## orthorhombic ScZr2 (Cmcm)
r²SCAN results
mean Bader basin volume (Sc): 14.3 Å³
mean Bader basin volume (Zr): 28.4 Å³